Computed values

crystal	space group	case	theory	remark	result
monoclinic O2Zr	No. 14	Cd dopant on a Zr site (Cd_Zr), μ_tot(q = +1) = 1 μB, μ_tot(q = 0) = 0 μB	DFT-HSE06	the same atoms are lower as another defect	total mass-weighted distortion ΔQ (+1/0) 2.61 amu^½ Å; max. atomic displacement, +1/0 0.18 angstrom
H2S/zb-ZnS(110) (one molecule per top-layer Zn, 1/3 dissociated into SH and H)	-	band of the S-H stretch of SH bonded to Zn (one mode per cell) at the reacting site before the step S-H* + HfCl4 → S-HfCl3* + HCl, 1.2 nm² surface cell	DFT-PBEsol	not checked against measurements	infrared intensity per cell for polarization perpendicular to the surface 0.0 km/mol
hydroxylated (101) face of α-cristobalite (SiO2) bearing 4.9 Q³ silanols per nm²	-	etch step (*O)3Si(SH) + H2O(g) → (*O)2Si(OH)(SH) + *OH (H2O breaking the Si-O back bond), cell area 1.63 nm²	RPBE//r²SCAN+rVV10	r2SCAN+rVV10 missed its lab check on barriers	activation barrier relative to the adsorbed reactants 2.08 eV
vapor-phase SiF2 insertion into a bond of WOF4 producing WO(SiF3)F3	-	-	ωB97M-V//ωB97X-D3(BJ)	this method missed its lab check on transition metals' reaction enthalpies	ΔH_r(T = 298 K) -131.9 kJ/mol; ΔG of reaction at 100 °C and 1 bar -73.7 kJ/mol; ΔG of reaction at 200 °C and 1 bar -57.5 kJ/mol; ΔG of reaction at 300 °C and 1 bar -41.3 kJ/mol; ΔG of reaction at 400 °C and 1 bar -25.2 kJ/mol
reaction C2* → 2 C* on Al-terminated D023-ZrAl3(110)	-	-	rev-vdW-DF2	not checked against measurements	ΔE_rxn (species adsorbed separately) 0.29 eV
beta-Ga2O3	C2/m	Fe on Ga's site next to Mg on Ga's site, charge 0, spin 2, on the Ga site with 6 O at a mean 2.00 Å and the Ga site with 6 O at a mean 2.00 Å, about C1 symmetry	DD-PBE0 on HSE06 geometries	-	total spin population on the Fe atoms 3.65 electrons; total spin population on the Ga atoms 0.04 electrons; total spin population on the Mg atoms 0.00 electrons; total spin population on the O atoms 0.31 electrons
amorphous In-Zn oxide (In:Zn = 5:1)	-	In atom (bonded to 5 O; 3.93 Å from the defect) at an O vacancy holding two H (charge +2; as one H on metal and a hydroxyl; the missing O was bonded to 2 In and 1 Zn; nearest metals Zn at 1.9 Å, In at 2.3 Å, In at 2.5 Å, Zn at 2.7 Å and In at 3.4 Å)	DFT-r2SCAN	such values missed their lab check, which had only other elements; a learned potential made the glass; the sign means little, as η is near 1	¹¹⁵In NMR quadrupolar coupling parameter C_Q -212 MHz; EFG asymmetry parameter η 0.99
3C-SiC	F-43m	Fe on Si's site, 3C polytype, charge 0, spin 2, about C3v symmetry, nucleus: C with 4 Si at 1.88 to 1.89 Å, 4.75 Å from the atom with the most spin, mean of 3 alike	PBEsol on HSE06 geometries	may be spin-contaminated	A_iso(¹³C) 1.73 MHz; anisotropic ¹³C HFC A_aniso (A∥ = A_iso + 2A_aniso) 0.33 MHz; local spin population from Voronoi analysis 0.008 electrons